{"formula": "AgCoP", "sg": "P4/nmm", "xc": "PET-OMat-S (machine-learned potential)", "formation enthalpy [eV atom⁻¹]": -0.22}
{"formula": "NiO₂F₂", "sg": "P1̄", "xc": "vdW-DF", "mean atomic volume [Å³ per atom]": 12.1}
{"formula": "KGeH3", "sg": "P21/m", "xc": "r2SCAN+D3(BJ)-ATM", "formation enthalpy [eV atom⁻¹]": -0.20}
{"formula": "Li₂BaTiO₄", "sg": "I4̄2m", "xc": "PBEsol+U", "electron effective mass [m_0]": 1.16}
{"formula": "LiCd₂GaS₄", "sg": "I4̄2m", "case": "+3% biaxial strain in the (001) plane, other dimensions held", "xc": "TASK", "calculated direct gap Eg,dir [eV]": 3.378}
{"formula": "Al3Si", "sg": "Pm-3m", "xc": "r2SCAN meta-GGA", "formation enthalpy [eV atom⁻¹]": 0.15}
{"formula": "Ga₃AlAs₂Bi₂", "sg": "P3m1", "xc": "r2SCAN meta-GGA", "mean atomic volume [Å³ per atom]": 27.2}
{"formula": "FrAg₃S₂", "sg": "P3̄m1", "xc": "r2SCAN+SOC", "mean atomic volume [Å³ per atom]": 32.3}